{"formula": "aminated monoclinic HfO2(001), with 3.8 bridging NH2 and 3.8 bridging OH per nm²", "case": "etch step *Hf + *OH + HF(g) → *Hf-F + H2O(g) (HF turning OH into H2O), surface area of 1.06 nm² per cell", "xc": "ωB97M-V//r2SCAN+rVV10", "remark": "not checked against measurements; other bonds change too; the path doesn't form the gaseous product; the surface is metastable, as it has a lower form", "reverse barrier (from the adsorbed products) [eV]": 0.42}
{"formula": "vacant O site near the interface of SiO2 on the (001) surface of Si0.75Ge0.25 strained to Si", "case": "5.7 Å into the amorphous SiO2 from interface 1, total charge 0, reaction: Si-Si + a free H atom → Si• + H-Si, or a bridge of H", "xc": "r2SCAN+rVV10", "remark": "one path at one site in one model; not checked against measurements", "reverse barrier [eV]": 1.65}
{"formula": "β-Si3N4(10-10) slab capped with 4.5 NH2/nm² and 4.5 NH/nm²", "case": "etch step (*N)3Si(NH2) + HCl(g) → (*N)2SiCl(NH2) + *NH (HCl breaking the Si-N back bond), simulation cell of 1.32 nm²", "xc": "HSE06-D3(BJ)//r2SCAN+rVV10", "remark": "r2SCAN+rVV10 missed its lab check on barriers; a higher saddle may lie on the way; the saddle covers only a later part of the step; the saddle covers only part of the step", "reverse barrier [eV]": 0.27}
{"formula": "Si(100)-(2×1), with one H on each dimer atom", "case": "reaction Si-H* + SiH3Me → Si-SiH2Me* + H2 (ligand exchange on a hydrogen-ended surface), 1.18 nm² cell", "xc": "HSE06-D3(BJ)//r2SCAN+rVV10 with a CCSD(T) cluster correction", "remark": "not checked against measurements; a lower path may exist; a state may be no true minimum", "reverse barrier (from the adsorbed products) [eV]": 2.72}
{"formula": "clean Ge(001)-2×1", "case": "reaction Si2H6(g) → Si2H5* + H* (dissociative adsorption; Si2H5 goes to the Ge atom and H to the B atom) at the two atoms of one dimer (bare Ge and bare B), 2.56 nm² cell", "xc": "RPBE//r2SCAN+rVV10", "remark": "r2SCAN+rVV10 missed its lab check on barriers; a barrierless path may exist; one fragment hasn't reached its own site; other bonds change too", "reverse barrier [eV]": 0.36}
{"formula": "bare, siloxane-bridged (0001) surface of α-quartz SiO2", "case": "reaction SiH(NMe2)3 → SiH(NMe2)2* + NMe2* (dissociative adsorption), in-plane supercell area of 1.44 nm²", "xc": "HSE06-D3(BJ)//r2SCAN+rVV10", "remark": "r2SCAN+rVV10 missed its lab check on barriers; another bond may react more easily; may be largely strain", "reverse barrier [eV]": 0.15}
{"formula": "AsGaIn≡As• near Al2O3 on As-terminated In0.5Ga0.5As(001)", "case": "1.3 Å into the In0.5Ga0.5As from interface 1, the upper As-terminated (001) face of In0.5Ga0.5As against Al2O3, total charge 0, reaction: As-H → bare As + H on a nearby anion", "xc": "RPBE", "remark": "one path at one site in one model; the products have a lower arrangement; not checked against measurements", "reverse barrier [eV]": 0.14, "reaction energy (final less initial state) [eV]": 1.30}